Calculated properties

1. BiSbSiO5 [Cm]: DFT (PBEsol) electron effective mass 0.41 electron masses
2. Cd5HgS4Te2 [P3m1]: HISS electron effective mass 0.15 electron masses
3. Ga5SbAs4 [I-4]: r2SCAN+SOC electron effective mass 0.04 electron masses
4. Pb4ZnS3Se2 [I4mm]: DFT (PBEsol) (remark: doubtful: the gap is so narrow that the bands may be inverted) electron effective mass 0.22 electron masses